Computed values

With RPBE//rev-vdW-DF2, we obtain for the reaction Al(CH3)3F* + MoF4* → Al(CH3)2F* + Mo(CH3)F4* on Mo(110) (remark: this method puts whole depositions too far uphill; a pose with a barely broken bond is lower) an energy of reaction with all species adsorbed separately of -0.34 eV.